First-principles data

Sc2(CN2)3 (space group P6_3/mcm)
functional: r2SCAN
r2SCAN-calculated ε_inf: 4.19

Sc3InO (space group Pm-3m)
functional: PBEsol with the coupling to phonons
Sommerfeld coefficient: 9.55 mJ/(mol K²)

SrZn2As2 (space group P-3m1), temperature: 300, grain: 50
functional: r2SCAN
fraction of bulk lattice thermal conductivity retained at a grain size of 50 nm at 300 K (r2SCAN): 55 %

SrPb2F6 (space group P-3m1)
functional: r2SCAN
formation enthalpy: -3.1 eV atom⁻¹

WI4Br2 (space group C2/m)
functional: rev-vdW-DF2
formation enthalpy: -0.2 eV atom⁻¹

ScAl(PO4)2 (space group I-4m2)
functional: HSE06
calculated minimum direct energy gap: 6.95 eV

CaNiC (space group P4/mmm)
functional: r2SCAN
formation enthalpy: 0.0 eV atom⁻¹

InSb2Se4Br (space group C2/m)
functional: r2SCAN+rVV10
formation enthalpy: -0.5 eV atom⁻¹

MgGa2Te2S2 (space group R-3m)
functional: r2SCAN+rVV10
formation energy with respect to competing phases: -5 meV per atom

LiBrO3·H2O (space group P1)
functional: vdW-DF3-opt2
net magnetization: 0.0 μ_B/atom

NaZnP (space group P4/nmm)
functional: vdW-DF3-opt2
net magnetization: 0.0 μ_B/atom

chalcopyrite ZnSnAs2
functional: r2SCAN+rVV10
static dielectric constant ε0: 16
observed: static permittivity = 15.6 (300 K)

Li2BiCuCl6 (space group R3)
functional: HSE06
calculated minimum direct energy gap: 3.62 eV

Mg3Al2O6 (space group C2/m)
functional: r2SCAN
V/N: 9 Å3/atom

LaCd2I7 (space group C2/m)
functional: HSE06+D3
calculated minimum direct energy gap: 2.80 eV
bandgap calculated with spin–orbit coupling (SOC): 2.42 eV
D_calc: 5.84 g/cm3
formation energy with respect to competing phases: 11 meV per atom

LiMnCrO4 (space group Imma)
functional: r2SCAN+U
D_calc: 4.30 g/cm3
formation energy with respect to competing phases: -32 meV per atom

LiAsSe2 (space group Cc), gap: own, wavelength: 2000, thickness: 500
functional: r2SCAN with independent particles and r2SCAN's gap, where absorption reaches 1 per μm
remark: by direct transitions alone, 0.14 eV above the indirect gap
photon energy at which the absorption coefficient reaches 1 μm⁻¹: 1.05 eV

MgHgCr2O8 (space group C2/m)
functional: r2SCAN+rVV10
net magnetization: 0.0 μ_B/atom

LiPd4H3 (space group Immm)
functional: r2SCAN
V/N: 10 Å3/atom

Pa2O2N (space group P-3m1)
functional: r2SCAN
formation enthalpy: -2.8 eV atom⁻¹

LiCaCd (space group Imma)
functional: PBEsol
formation enthalpy: -0.2 eV atom⁻¹

ThRh2Ge2 (space group I4/mmm)
functional: isotropic Eliashberg theory in PBEsol
superconducting transition temperature from isotropic Eliashberg theory: 0.2 K

Th2PON (space group Amm2)
functional: r2SCAN
formation enthalpy: -2.5 eV atom⁻¹

Ba2PtGa (space group Amm2)
functional: r2SCAN
V/N: 33 Å3/atom